Computed values

At the LDA level, Mn at the Σ3 (112)[1-10] symmetric tilt grain boundary in fcc Ir (substituting for Ir, 1.38 solute atoms per nm²) shows a local magnetic moment on the Mn solute of 2.36 μB.

At the r2SCAN level, Mn substituting for Ti at the (101) twin boundary in C54 TiSi2 (1.24 solute atoms per nm², with a the shortest axis and c the longest) (remark: the functionals differ on the solute's moment) shows a local magnetic moment on the Mn solute of 2.06 μB.